First-principles data

CdIn$_2$GeN$_4$ (I-42m) by DFT-HSE06 -> hole Fermi surface complexity factor (HSE06) 1.6, smallest principal hole effective mass (HSE06) 0.62 mₑ, HSE06-calculated hole mass m$_h$ along the highest-mass direction 1.10 mₑ, minimum same-k energy spacing between the topmost valence band and the next near the valence band maximum in HSE06 0.09 eV, assured hole complexity factor calculated with the HSE06 hybrid functional 1.5, assured valence-band density of states effective mass at the HSE06 level 1.14 mₑ
zinc-blende BeTe by DFT-HSE06 -> hole Fermi surface complexity factor (HSE06) 2.2, smallest principal hole effective mass (HSE06) 0.38 mₑ, HSE06-calculated hole mass m$_h$ along the highest-mass direction 0.38 mₑ, minimum same-k energy spacing between the topmost valence band and the next near the valence band maximum in HSE06 0.00 eV, assured hole complexity factor calculated with the HSE06 hybrid functional 2.2, assured valence-band density of states effective mass at the HSE06 level 0.64 mₑ
BaCdS$_2$ (Pnma) by DFT-HSE06 -> hole Fermi surface complexity factor (HSE06) 2.9, smallest principal hole effective mass (HSE06) 0.36 mₑ, HSE06-calculated hole mass m$_h$ along the highest-mass direction 6.24 mₑ, minimum same-k energy spacing between the topmost valence band and the next near the valence band maximum in HSE06 0.00 eV, assured hole complexity factor calculated with the HSE06 hybrid functional 2.9, assured valence-band density of states effective mass at the HSE06 level 1.87 mₑ
zinc-blende ZnTe by DFT-HSE06 -> hole Fermi surface complexity factor (HSE06) 2.0, smallest principal hole effective mass (HSE06) 0.46 mₑ, HSE06-calculated hole mass m$_h$ along the highest-mass direction 0.46 mₑ, minimum same-k energy spacing between the topmost valence band and the next near the valence band maximum in HSE06 0.00 eV, assured hole complexity factor calculated with the HSE06 hybrid functional 2.0, assured valence-band density of states effective mass at the HSE06 level 0.73 mₑ
ZnCN$_2$ (I-42d) by DFT-HSE06 -> hole Fermi surface complexity factor (HSE06) 7.3, smallest principal hole effective mass (HSE06) 1.04 mₑ, HSE06-calculated hole mass m$_h$ along the highest-mass direction 4.50 mₑ, minimum same-k energy spacing between the topmost valence band and the next near the valence band maximum in HSE06 0.05 eV, assured hole complexity factor calculated with the HSE06 hybrid functional 6.9, assured valence-band density of states effective mass at the HSE06 level 7.04 mₑ
Cd$_5$SeS$_4$ (R3m) by DFT-HSE06 -> hole Fermi surface complexity factor (HSE06) 1.7, smallest principal hole effective mass (HSE06) 0.42 mₑ, minimum same-k energy spacing between the topmost valence band and the next near the valence band maximum in HSE06 0.20 eV, assured hole complexity factor calculated with the HSE06 hybrid functional 1.7, assured valence-band density of states effective mass at the HSE06 level 0.90 mₑ
chalcopyrite BeGeAs$_2$ by DFT-HSE06 -> hole Fermi surface complexity factor (HSE06) 1.3, smallest principal hole effective mass (HSE06) 0.33 mₑ, HSE06-calculated hole mass m$_h$ along the highest-mass direction 0.37 mₑ, minimum same-k energy spacing between the topmost valence band and the next near the valence band maximum in HSE06 0.03 eV, assured hole complexity factor calculated with the HSE06 hybrid functional 1.3, assured valence-band density of states effective mass at the HSE06 level 0.40 mₑ
InS (Pnnm) by DFT-HSE06 -> hole Fermi surface complexity factor (HSE06) 2.3, smallest principal hole effective mass (HSE06) 0.35 mₑ, HSE06-calculated hole mass m$_h$ along the highest-mass direction 1.18 mₑ, minimum same-k energy spacing between the topmost valence band and the next near the valence band maximum in HSE06 0.51 eV, assured hole complexity factor calculated with the HSE06 hybrid functional 2.3, assured valence-band density of states effective mass at the HSE06 level 1.00 mₑ